First-principles data

formula  space group  case  method  remark  substitution energy E_sub [eV]
rhombohedral LiNbO3  R3c  Li-site Si, 1 in every 8 substituted  mBEEF  doubtful: it includes the strain energy of another functional's geometry  3.20
Cu3PSe4  Pmn21  P-site C, 1 in every 4 substituted  GGA-PBEsol  -  2.41
orthorhombic ZnGeN2  Pna21  Sn substituting for Ge, 1 in 8  PET-OMat-S (machine-learned potential)  -  1.16
fcc Cu  -  substitutional Sn impurity, 1 in every 27 substituted  HSE  doubtful: it includes the strain energy of another functional's geometry  0.15
Zr5Ti3N8  Cmm2  Zr-site Hf (site 1 of 4), 1 in every 10 substituted  r²SCAN  -  -0.07
FePd5Sb  P4/mmm  Fe-site Os, 1 in every 4 substituted  MACE-MPA-0 (machine-learned potential)  -  1.71
SrLaCu2As2  P-3m1  Ta substituting for Sr, 1 in 4  r²SCAN  -  4.98
TaRh4Al5  P4/mmm  Ge substituting for Al (site 1 of 3), 1 in 20  PET-OMat-S (machine-learned potential)  -  1.72
YAl6  P4/nbm  Zr substituting for Y, 1 in 4  r²SCAN  -  0.78
WB  C2/c  Ir substituting for W, 1 in 14  HSE  -  1.29
WMoAl10  P312  Al-site Cd (site 1 of 5), 1 in every 30 substituted  r²SCAN  -  1.49
In4Ga2As5Sb  P2  Zn substituting for In, 1 in 8  GGA-PBEsol  -  0.35
Sc2TiRh5B2  P4/mbm  Se substituting for B, 1 in 8  r2SCAN+SOC  -  1.77
Cs2NbOCl5  I4mm  Cl-site Br (site 1 of 2), 1 in every 20 substituted  r²SCAN  -  0.42
MoPt2Si3  Pmc21  Si-site Sn (next to 1 Mo, 5 Pt and 2 Si), 1 in every 12 substituted  HSE  -  1.09
WSi  P4/nmm  Si-site As, 1 in every 16 substituted  PET-OMAD-S (machine-learned potential)  -  0.76